{"formula": "Cs2Ge2Cl3I3", "sg": "P-4m2", "xc": "PBE", "remark": "doubtful: it includes the strain energy of another functional's geometry", "heat of formation [eV atom⁻¹]": -1.1}
{"formula": "InAg9Sb2", "sg": "P-6m2", "xc": "PET-OMAD-S (machine-learned potential)", "heat of formation [eV atom⁻¹]": 0.1}